{"compound": "bare, unpassivated (-111) surface of the monoclinic polymorph of HfO2", "system": "surface Hf atom (bonded to 6 O, and to O of the adsorbate; 1.3 Å below the adsorbate-free surface's top heavy atom) beside intact adsorbed EtOH, at a coverage of 0.76/nm²", "method": "HSE06 ΔSCF on r2SCAN+rVV10 geometries", "remark": "its lab check passed, but had no case like this; its calibration, in a metal, may not carry over; less sure for a transition metal in a compound", "Hf 4f7/2 core-electron binding energy (CEBE) from the adsorbate-free substrate's vacuum level on a scale anchored to one measured line [eV]": 21.63}